Simulation summary

| crystal | space group | theory | elastic constant C33 [GPa] | elastic constant C44 [GPa] | Poisson's ratio (Hill average) | longitudinal speed of sound in a polycrystal [km/s] | transverse speed of sound in a polycrystal [km/s] | elastic Debye temperature [K] |
|---|---|---|---|---|---|---|---|---|
| Ca₂SSe | I4̄2d, No. 122 | DFT (PBEsol) | 39.20 | 10.47 | 0.432 | 4.287 | 1.479 | 157.3 |